With r²SCAN+rVV10, we obtain for the reaction O-H* + MoCl5 → O-MoCl4* + HCl at a full inhibitor layer of acetic acid (bound by AcOH + OH* → C2H3O2* + H2O; 5.4 per nm²), less one molecule per cell, on a-Al<sub>2</sub>O<sub>3</sub> slab with 7.2 surface OH per nm² (lateral cell area: 1.11 nm²) (remark: a surface atom is drawn up, over an unknown barrier; one patch of a glass that a learned potential made; the reference layer relaxed to a lower form; the slab has a lower form) a reacting H–Cl bond distance at the saddle point of 1.48 Å, a reacting Mo–O bond distance at the saddle point of 1.84 Å, a reacting O–H bond distance at the saddle point of 1.30 Å and a reacting Mo–Cl bond distance at the saddle point of 2.79 Å.